compound; space group; case; functional; remark; result; experiment
rhombohedral Sn3SeS5; R3; isolated sheet, 2L; LDA; doubtful; ionization energy 6.71 eV; -
monoclinic BiSb3SeTe5; Cm; isolated sheet, 1L; PBE+D3; -; electron affinity 4.29 eV; -
CuAgO; Cmme; -; r²SCAN; -; energy of formation -0.36 eV/atom; -
SnSSe; -; isolated sheet; GGA-PBEsol; -; mean electron mass 0.33 m_e; -
tetragonal potassium chloropalladite; P4/mmm; -; GGA-PBEsol; -; static permittivity 5.2; -
monoclinic HfSSe; P2/m; isolated sheet, 2L; PBE+D3(BJ); -; theoretical smallest direct gap 0.611 eV; -
Cd2SeTe; P3m1; -; PET-OMat-S (machine-learned potential); -; "shear modulus (Hill average) 13.72 GPa; Young's modulus (Hill average) 36.80 GPa; elastic constant C11 58.19 GPa; elastic constant C12 31.64 GPa; elastic constant C13 25.69 GPa; elastic constant C33 65.40 GPa"; -
Ga3B2As4Sb; R3m; -; MACE-MPA-0+D3(BJ) (machine-learned potential); without LO-TO splitting; top optical phonon 481 cm-1; -
CdIn2 intermetallic; -; slab model of the (001) surface, thickness ≈ 8 Å, indexed as {111} in the underlying cubic cell; GGA-PBEsol; -; work function 4.11 eV; -
tetragonal ordered Zr0.75Ti0.25O2; I-42m; Nb-for-Zr substitution (Nb_Zr) (4-fold site), sublattice concentration 1/12; HSE; -; "theoretical widest gap near the Fermi level 3.275 eV; theoretical gap between filled and empty levels 1.405 eV; net spin moment of the cell 1 μB; largest spin moment on one atom 0.446 μB"; -
tetragonal GeSi2C2Sn; I-4m2; Ga-for-Ge substitution (Ga_Ge), sublattice concentration 1/5; r²SCAN; -; density of states within about 0.4 eV of the Fermi level 0.184 states/eV per atom; -
rhombohedral Sc4SbAs3Se8Te4; R3m; -; PBE+D3(BJ); -; energy of formation -0.75 eV/atom; -
zinc-blende SiGe; F-43m; (110) surface, 7.9 Å film, hydrogen-capped; HSEsol; -; theoretical smallest direct gap 1.826 eV; -
monoclinic ordered Mo0.5W0.5Te2; C2/m; -; r²SCAN+rVV10; -; energy of formation -0.20 eV/atom; -
orthorhombic Ru3NiPt2Al6 intermetallic; Cmmm; (010) surface plane, 19.2 Å thick; MACE-MPA-0 (machine-learned potential); -; surface energy 1.64 J/m2; -
diamond cubic elemental silicon; -; As on a lattice site (As_Si), sublattice concentration 1/32; revPBE; -; substitution energy 0.52 eV; -
hexagonal TaMoS2Se2; P-6m2; vanadium-for-Mo substitution, sublattice concentration 1/4; PBE+D3(BJ); doubtful; density of states within about 0.4 eV of the Fermi level 0.508 states/eV per atom; -
Fe4B3; C2/c; (001) surface, 7.5 Å film; GGA-PBE; -; work function 4.48 eV; -
orthorhombic ordered Ge0.5Si0.5O2 (010) surface; Cmmm; 6.1 Å thick; GGA-PBEsol; -; surface energy 0.91 J/m2; -
rhombohedral tin hafnium oxide (SnHfO3); R-3; isolated sheet, 1L; r²SCAN+rVV10; -; cleavage energy 0.24 J/m2; -
SnSe2; -; sheet; HSE; -; theoretical band gap 1.53 eV; -
rhombohedral ordered PbS0.5Se0.5 (11-20) surface; R-3m; 4.3 Å thick; HSE03; -; electron affinity 3.07 eV; -
tetragonal stannous telluride; I4/mmm; Pb-for-Sn substitution (Pb_Sn), biaxial ε∥ = +1% on (001), doping level 1/16; LDA; doubtful: the k-points may have missed a band edge, or a crossing of bands; theoretical gap between filled and empty levels 0.000 eV; -
Co3O4; I41/amd; neutral O vacancy, 28-atom cell; GGA-PBE; -; largest spin moment on one atom 2.337 μB; -
orthorhombic boron nitride; Fmm2; isolated sheet, 1L; HSE03; -; theoretical band gap 5.42 eV; BN (hexagonal, P63/mmc): band gap = 5.9 eV (monolayer, 298 K, approximate value)
monoclinic gold indium antimonide (Au3In2Sb); C2/m; (010) surface plane, 7.9 Å thick; GGA-PBE; doubtful; density of states within about 0.2 eV of the Fermi level 0.438 states/eV per atom; -
hexagonal lithium copper sulfide (LiCuS); P63/mmc; -; SevenNet-0 (machine-learned potential); -; volume 15.0 Å³/atom; -
cubic chromium rhenium oxide (CrReO4); P-43m; N-for-O substitution (N_O), N doping level: 12.5%; r²SCAN; -; "lattice constant a 4.347 Å; mean distance from the doped site to its 2 nearest neighbours 1.825 Å; change in volume per atom -1.950 %"; -
CdSeO3; Pnma; -; HSE06@PBE; -; "theoretical widest gap near the Fermi level 4.591 eV; theoretical gap between filled and empty levels 4.591 eV"; -
monoclinic scandium niobium gallium antimonide (ScNbGa2Sb2); Pm; -; GGA-PBEsol; -; density of states within about 0.4 eV of the Fermi level 0.429 states/eV per atom; -
cubic ordered Sc0.25In0.75N; Pm-3m; -; GGA-PBE; -; volume 13.0 Å³/atom; -
tetragonal hafnium nickel silicide (HfNi2Si2); I4/mmm; Ga-for-Si substitution (Ga_Si), biaxial ε∥ = -1.6% on (001), 10% Ga; GGA-PBE; -; "lattice constant a 3.692 Å; lattice constant c 9.920 Å; mean distance from the doped site to its 5 nearest neighbours 2.346 Å; change in volume per atom 0.688 %"; -